DFT results

Pd4Au2Ag intermetallic (P1, no. 1) was studied in GGA-PBEsol, where its DOS near EF (about ±0.4 eV) equals 1.067 states/eV per atom.
Within HSE, LuInTeSe (Cm, no. 8) is found to have a volume of 31.9 Å³ per atom.
Within GGA-PBEsol, zinc-site gallium (GaZn) in iron zinc oxide (FeZnO3) (R-3, no. 148) (substitution level 1/8) is found to have a DOS near EF (about ±0.4 eV) of 0.522 states/eV per atom.
K2Pb2Ge2O7 (10-10) (P-3, no. 147) (10.0 Å thick layer) was studied in HSE, where its electron affinity χ equals 1.83 eV.
CaLaAgTe3 (P21/m) was studied in HSE12s, where its computed minimum vertical band gap equals 1.316 eV.
Within r²SCAN, a neutral Sr vacancy (next to 3 Ca, 12 Rh and 1 Sr) in Sr3CaRh8 (Cm) (36-atom cell, from the pure elements) is found to have a defect formation enthalpy ΔHf of 2.98 eV.
A neutral missing molybdenum atom (VMo) in niobium tungsten molybdenum carbide (NbW3MoC5) (P3m1, no. 156) (40-atom supercell, referenced to the pure elements) was studied in HSE (remark: doubtful: it includes the strain energy of another functional's geometry), where its defect formation enthalpy ΔHf equals 6.62 eV.
hafnium zirconium aluminum arsenide (Hf5ZrAlAs2) (Amm2, no. 38) was studied in r²SCAN, where its computed band gap equals 0.00 eV.
Within r²SCAN, a neutral Rh vacancy in La2Rh3Ge (R-3m) (24-atom cell) is found to have an avg. 1NN radial relaxation around the defect (+ outward, − inward) of -0.001 Å and a maximum atomic displacement in the host lattice of 0.248 Å.
Within PBEsol+D3(BJ), a neutral Se vacancy (site 2 of 3) in Sb6S2Se3Te4 (P1) (30-atom cell) is found to have a computed largest Eg near the Fermi energy of 0.317 eV and a computed E_gap (HOMO-LUMO) of 0.317 eV.
A (110)-oriented surface of potassium sodium palladium selenide (KNaPdSe2) (Cmc21, no. 36) (3.6 Å thick layer) was studied in r²SCAN (remark: doubtful: it includes the strain energy of another functional's geometry), where its specific surface energy equals 0.61 J/m².
A (010)-oriented surface of potassium cadmium oxide (K2CdO2) (Pbcn, no. 60) (9.2 Å thick layer) was studied in HSE, where its electron affinity χ equals 1.89 eV.